Computed values

formula; space group; case; method; result
monoclinic SO3; P21/c; +2.25% biaxial strain in the (001) plane; r²SCAN+D3(BJ); "energy relative to the unstrained cell 1.885 meV/atom; mean in-plane stress, positive in tension 0.964 GPa"
tetragonal intermetallic V2Ru3Zn; P4/mmm; -2.4% uniaxial strain along [001], other dimensions held; HSE12; "energy relative to the unstrained cell 9.474 meV/atom; uniaxial stress, positive in tension -9.898 GPa"
hexagonal-diamond Ge; -; +4.5% shear strain between [0001] and [11-20]; BEEF-vdW; "energy relative to the unstrained cell 5.494 meV/atom; shear stress 1.595 GPa"
t-HfO2; -; -3% biaxial strain in the (110) plane; PET-OMAD-S (machine-learned potential); "energy relative to the unstrained cell 28.23 meV/atom; mean in-plane stress, positive in tension -15.23 GPa"
rhombohedral beryllium zinc sulfide BeZn3S4; R3m; +1.6% uniaxial strain along [1-100]; PET-OMat-S (machine-learned potential); "energy relative to the unstrained cell 1.437 meV/atom; uniaxial stress, positive in tension 1.531 GPa"
rhombohedral cesium gold fluoride CsAuF6; R-3; -1% biaxial strain in the (10-10) plane; DFT-PBEsol; "energy relative to the unstrained cell 0.308 meV/atom; mean in-plane stress, positive in tension -0.244 GPa"
rhombohedral francium bismuth bromide FrBiBr6; R-3; +2.25% biaxial strain in the (11-20) plane; r²SCAN+rVV10; "energy relative to the unstrained cell 2.808 meV/atom; mean in-plane stress, positive in tension 0.525 GPa"
monoclinic AuPS2; Pm; -1% biaxial strain in the (100) plane; PET-MAD-S 1.6+D3(BJ) (machine-learned potential); "energy relative to the unstrained cell 1.317 meV/atom; mean in-plane stress, positive in tension -0.975 GPa"
hexagonal RbAlPH; P63mc; +3% biaxial strain in the (0001) plane, other dimensions held; DFT (LDA); "energy relative to the unstrained cell 13.33 meV/atom; mean in-plane stress, positive in tension 3.478 GPa"
rhombohedral GeSb2S2Te2; R3m; +1.2% shear strain between [11-20] and [0001]; rVV10; "energy relative to the unstrained cell 0.300 meV/atom; shear stress 0.281 GPa"
rhombohedral RbCO3; R-3c; -3.6% biaxial strain in the (11-20) plane; DFT (LDA); "energy relative to the unstrained cell 2.712 meV/atom; mean in-plane stress, positive in tension -0.663 GPa"
NaBaSF; P4/nmm; +2.4% uniaxial strain along [001]; DFT-PBEsol; "energy relative to the unstrained cell 1.726 meV/atom; uniaxial stress, positive in tension 1.079 GPa"